Ba3Mg7Au4 [C2/m] by DFT (r2SCAN) => nearest-neighbour Mg–Au distance 2.79 Å, nearest-neighbour Ba–Au distance 3.36 Å
Ra2MgPoO6 [Fm-3m] by DFT (r2SCAN) => nearest-neighbour Po–O distance 2.06 Å, nearest-neighbour Mg–O distance 2.15 Å, nearest-neighbour Ra–O distance 2.98 Å
Cd4B6O13 [I-43m] by DFT (r2SCAN) => nearest-neighbour B–O distance 1.48 Å, nearest-neighbour Cd–O distance 2.14 Å
Al3CuRh2Hf3 [P-62m] by DFT (r2SCAN) => nearest-neighbour Cu–Al distance 2.48 Å, nearest-neighbour Rh–Al distance 2.71 Å, nearest-neighbour Hf–Rh distance 2.75 Å
Co3Cr4Zr2C3 [C2/c] by DFT (r2SCAN) => nearest-neighbour Cr–C distance 1.96 Å, nearest-neighbour Zr–C distance 2.27 Å, minimum Co–Co interatomic distance 2.54 Å
Ra2CdP3O11 [Imm2] by DFT (r2SCAN) => nearest-neighbour P–O distance 1.50 Å, nearest-neighbour Cd–O distance 2.26 Å, nearest-neighbour Ra–O distance 2.87 Å
CaSr4Ba2 [C2/m] by DFT (r2SCAN) => minimum Sr–Sr interatomic distance 3.93 Å, nearest-neighbour Ba–Ca distance 4.07 Å
SrNiPN [P4/nmm] by DFT (r2SCAN) => nearest-neighbour P–N distance 1.64 Å, nearest-neighbour Ni–P distance 2.26 Å, nearest-neighbour Sr–N distance 2.58 Å
Ni2Ti4Zr [Cmmm] by DFT (r2SCAN) => minimum Ni–Ni interatomic distance 2.21 Å, nearest-neighbour Ti–Ni distance 2.43 Å, nearest-neighbour Zr–Ni distance 3.10 Å
monoclinic KClO3 [P21/m] by DFT (r2SCAN) => nearest-neighbour Cl–O distance 1.49 Å, nearest-neighbour K–O distance 2.80 Å
K2LiPuBr6 [P21/c] by r²SCAN+rVV10 => nearest-neighbour Li–Br distance 2.70 Å, nearest-neighbour Pu–Br distance 2.86 Å, nearest-neighbour K–Br distance 3.26 Å
ordered LaIn0.5Al0.5 [Imm2] by DFT (r2SCAN) => nearest-neighbour In–Al distance 2.79 Å, nearest-neighbour La–Al distance 3.34 Å, nearest-neighbour La–In distance 3.35 Å
Cr2K2GeS6 [C2/m] by DFT (r2SCAN) => nearest-neighbour Cr–S distance 2.42 Å, nearest-neighbour Ge–S distance 2.42 Å, nearest-neighbour K–S distance 3.15 Å
PaBa2Rb3O6 [C2/m] by DFT (r2SCAN) => nearest-neighbour Pa–O distance 2.21 Å, nearest-neighbour Ba–O distance 2.71 Å, nearest-neighbour Rb–O distance 2.88 Å
GaCuPt2 [Cmmm] by DFT (r2SCAN) => nearest-neighbour Pt–Cu distance 2.66 Å, nearest-neighbour Pt–Ga distance 2.66 Å
ScMn6Ga2Ge4 [P-6m2] by DFT (r2SCAN) => nearest-neighbour Mn–Ge distance 2.54 Å, nearest-neighbour Mn–Ga distance 2.55 Å, minimum Ge–Ge interatomic distance 2.63 Å, nearest-neighbour Sc–Ge distance 2.80 Å
CaKSbS4 [P21/m] by r²SCAN+rVV10 => nearest-neighbour Sb–S distance 2.31 Å, nearest-neighbour Ca–S distance 2.88 Å, nearest-neighbour K–S distance 3.12 Å
LaAg(CO3)2 [C2/c] by DFT (r2SCAN) => nearest-neighbour C–O distance 1.26 Å, nearest-neighbour Ag–O distance 2.20 Å, nearest-neighbour La–O distance 2.40 Å
Re2Eu2O7 [Ima2] by DFT (r2SCAN) => nearest-neighbour Re–O distance 1.94 Å, nearest-neighbour Eu–O distance 2.26 Å
C8H10Cl6Mo2O5S [P-1] by r²SCAN+rVV10 => nearest-neighbour H–C distance 1.08 Å, minimum C–C interatomic distance 1.38 Å, nearest-neighbour O–S distance 1.45 Å, nearest-neighbour C–O distance 1.47 Å, nearest-neighbour Mo–O distance 1.65 Å, nearest-neighbour Mo–Cl distance 2.33 Å
Ca2SrSiO [P4/mmm] by DFT (r2SCAN) => nearest-neighbour Ca–O distance 2.38 Å, nearest-neighbour Sr–O distance 2.47 Å, nearest-neighbour Sr–Si distance 3.36 Å
ZnPt2Pd9 [P4/mmm] by DFT (r2SCAN) => minimum Pd–Pd interatomic distance 2.73 Å, nearest-neighbour Pd–Zn distance 2.73 Å, nearest-neighbour Pd–Pt distance 2.75 Å
NbO5P [Cc] by DFT (r2SCAN) => nearest-neighbour P–O distance 1.52 Å, nearest-neighbour Nb–O distance 1.77 Å
CrHg2F8 [C2/m] by r²SCAN+U+rVV10 => nearest-neighbour Cr–F distance 1.81 Å, nearest-neighbour Hg–F distance 2.19 Å